First-principles data

Q: What does PBEsol give for Mg3F2Br4 (I4/mmm, #139) ((001) biaxial strain, ε = +1.2%)?
A: The a is 7.816 Å, the lattice parameter c is 7.553 Å, the ρ is 3.099 g/cm^3, the average nearest-neighbor distance is 2.259 Å, the shortest F–neighbor distance in the first coordination shell is 1.888 Å and the d_max from F to its first coordination shell is 1.888 Å.

Task: estimate the PBEsol result for HfTi3CN (Amm2, #38) (uniaxial strain ε = -2% along [100]).
Answer: computed band-gap energy 0.0 eV